4H-silicon carbide, ruthenium at the silicon position, 4H polytype, charge -1, spin 1/2, on the hexagonal site of Si, about Cs symmetry, nucleus: C with 4 Si at 1.88 to 1.90 Å, 4.77 Å from the atom with the most spin, mean of 2 alike by r2SCAN on HSE06 geometries (remark: in a test radical the isotropic part was over 25% off the all-electron value) → A_iso(¹³C) 22.4 MHz, ¹³C anisotropic hyperfine parameter b (A∥ = a + 2b) 1.81 MHz